Calculated properties

NdTa2Zr3 (Pmm2) was studied in r2SCAN, where its density equals 9.31 g/cm³, its energy relative to competing phases equals 70 meV/atom and its DOS at the Fermi level equals 1.06 per eV per atom.
C18SbTe3V2 (P-3m1) was studied in r2SCAN, where its density equals 3.92 g/cm³, its energy relative to competing phases equals 67 meV/atom, its atomization energy per atom equals 6.55 eV per atom and its DOS at the Fermi level equals 0.12 per eV per atom.
InN4Y3 (R-3m) was studied in r2SCAN, where its density equals 6.43 g/cm³, its energy relative to competing phases equals 41 meV/atom and its atomization energy per atom equals 5.69 eV per atom.
AsSb (Pbam) was studied in r2SCAN+rVV10, where its density equals 5.94 g/cm³, its energy relative to competing phases equals 28 meV/atom, its atomization energy per atom equals 2.90 eV per atom and its DOS at the Fermi level equals 0.04 per eV per atom. Measurements on AsSb (allemontite, R-3m) find a density of 6 g/cm³.
As2Ge3Se3 (R3m) was studied in r2SCAN+rVV10, where its density equals 5.44 g/cm³, its energy relative to competing phases equals 76 meV/atom, its atomization energy per atom equals 3.44 eV per atom and its DOS at the Fermi level equals 0.05 per eV per atom.
MgNb2Ti (Fm-3m) was studied in r2SCAN, where its density equals 5.85 g/cm³, its energy relative to competing phases equals 343 meV/atom, its atomization energy per atom equals 4.47 eV per atom and its DOS at the Fermi level equals 0.82 per eV per atom.
NdO6RbTa2 (P1) was studied in r2SCAN, where its density equals 7.32 g/cm³, its energy relative to competing phases equals 86 meV/atom and its DOS at the Fermi level equals 0.08 per eV per atom.
Within r2SCAN, Al2Ni (Fm-3m) is found to have a density of 4.17 g/cm³, an atomization energy per atom of 4.39 eV per atom and a DOS at the Fermi level of 0.415 per eV per atom.
AlV6N7 (R-3m) was studied in r2SCAN, where its density equals 6.04 g/cm³, its energy relative to competing phases equals 71 meV/atom, its atomization energy per atom equals 5.98 eV per atom and its DOS at the Fermi level equals 0.14 per eV per atom.
Within r2SCAN, Al2Mn (Immm) is found to have a density of 4.24 g/cm³, an energy relative to competing phases of 28 meV/atom, an atomization energy per atom of 3.71 eV per atom and a DOS at the Fermi level of 0.46 per eV per atom.
Within r2SCAN+U+rVV10, Cu3F2O2 (P21/c) is found to have a density of 6.06 g/cm³ and an energy relative to competing phases of 82 meV/atom.
BNaO2 (R-3c) was studied in r2SCAN, where its density equals 2.54 g/cm³, its energy relative to competing phases equals -27 meV/atom and its atomization energy per atom equals 5.67 eV per atom. In experiments on it, the density is 2.46 g/cm³ (hexagonal, 293 K).